{"compound": "ordered Mg2Hf0.5Ti0.5O4", "space_group": "P2221, No. 17", "system": "(001)-plane biaxial strain: +1.6%", "method": "DFT (PBEsol)", "strain energy [meV atom⁻¹]": 3.235, "⟨σ∥⟩ (tension positive) [GPa]": 3.035}
{"compound": "Mo3SnS4Se4", "space_group": "Pmm2", "system": "-0.75% biaxial strain in the (010) plane", "method": "PBE+D3(BJ)", "remark": "doubtful", "strain energy [meV atom⁻¹]": 1.248}